First-principles data

Q: What does BLYP give for Nb substituting for Sc in ScZrRuIr (space group F-43m) (1 in 8)?
A: The density of states within about 0.4 eV of the Fermi level is 0.599 states/eV per atom.

Task: estimate the PBEsol result for Ca3 Pd2 Sn3 (space group #2).
Answer: density of states within about 0.4 eV of the Fermi level 0.404 states/eV per atom

Q: What does rev-vdW-DF2 give for Ir substituting for Ru in Cu1 Ni1 Ru1 (space group #156) (1 out of 9)?
A: The density of states within about 0.4 eV of the Fermi level is 1.186 states/eV per atom.

Q: What does HSE06 give for hexagonal Laves phase LuRe₂?
A: The density of states within about 0.4 eV of the Fermi level is 0.509 states/eV per atom.

Task: estimate the PBEsol result for W substituting for vanadium in Nb1 P1 V1 (space group #157) (1 out of 9).
Answer: density of states within about 0.4 eV of the Fermi level 0.551 states/eV per atom

Q: What does PBEsol give for Fe1 In2 Y6 (space group #189)?
A: The density of states within about 0.4 eV of the Fermi level is 1.260 states/eV per atom and the largest spin moment on one atom is 0.187 μB.

Task: estimate the r2SCAN result for a neutral Ca vacancy in CaIn5O8 (space group F-43m) (56-atom cell).
Answer: density of states within about 0.4 eV of the Fermi level 0.040 states/eV per atom

Task: estimate the LDA result for Ga3 V1 Zn3 (space group #166).
Answer: density of states within about 0.4 eV of the Fermi level 0.274 states/eV per atom, shear modulus (Hill average) 72.67 GPa, Young's modulus (Hill average) 181.6 GPa, elastic constant C11 245.3 GPa, elastic constant C12 80.18 GPa and elastic constant C13 54.33 GPa